{"compound": "Os₄Sb₄TeS₃", "space_group": "P1", "method": "HSE06", "formation enthalpy [eV atom⁻¹]": -0.32}
{"compound": "GaPd₇As₂", "space_group": "I4/mmm", "method": "r²SCAN", "formation enthalpy [eV atom⁻¹]": -0.44}
{"compound": "Sc3Ta2NbC6", "space_group": "C2/m", "method": "PBEsol", "formation enthalpy [eV atom⁻¹]": -0.74}
{"compound": "Ni₂Y₇Se₂", "space_group": "Imm2", "method": "r2SCAN+rVV10", "remark": "doubtful: it includes the strain energy of another functional's geometry", "formation enthalpy [eV atom⁻¹]": -0.90}
{"compound": "YHfCu4", "space_group": "P4/mmm", "method": "SevenNet-l3i5 (machine-learned potential)", "formation enthalpy [eV atom⁻¹]": -0.17}
{"compound": "Ti3Mo2C5", "space_group": "C2/m", "method": "r²SCAN", "formation enthalpy [eV atom⁻¹]": -0.68}
{"compound": "Sr4Pt2Cd6AlGa7", "space_group": "I-42m", "method": "PET-MAD-S 1.6 (machine-learned potential)", "formation enthalpy [eV atom⁻¹]": -0.44}
{"compound": "Sr2Y2Au2Se3S3", "space_group": "Pm", "method": "SCAN", "remark": "doubtful: it includes the strain energy of another functional's geometry", "formation enthalpy [eV atom⁻¹]": -1.71}
{"compound": "MoZr₂Ge₆", "space_group": "C222", "method": "PET-OMAD-S (machine-learned potential)", "formation enthalpy [eV atom⁻¹]": -0.49}
{"compound": "NbSiSb", "space_group": "P4/nmm", "method": "PET-MAD-S 1.6 (machine-learned potential)", "formation enthalpy [eV atom⁻¹]": -0.45}
{"compound": "Mo₂Nb₂S₃Se₅", "space_group": "Cm", "method": "r2SCAN+D3(BJ)", "formation enthalpy [eV atom⁻¹]": -0.98}
{"compound": "hexagonal sodium phosphide", "space_group": "P6₃/mmc", "measured": "formation enthalpy = -32 kcal/mol (Na3As type)", "method": "SevenNet-0 (machine-learned potential)", "formation enthalpy [eV atom⁻¹]": -0.32}
{"compound": "Ga₂Co₅Mn", "space_group": "I4/mmm", "method": "PBEsol", "formation enthalpy [eV atom⁻¹]": -0.12}
{"compound": "BaH₂TeO₂F₄", "space_group": "Pmn2₁", "method": "rMS-RPBEl", "remark": "doubtful: it includes the strain energy of another functional's geometry", "formation enthalpy [eV atom⁻¹]": -1.96}
{"compound": "SnGa₂Ba₂GeSb₆", "space_group": "Pm", "method": "optB86b-vdW", "remark": "doubtful: it includes the strain energy of another functional's geometry", "formation enthalpy [eV atom⁻¹]": -0.32}
{"compound": "InTlAg₂S₄", "space_group": "I-4", "method": "BEEF-vdW", "formation enthalpy [eV atom⁻¹]": -0.32}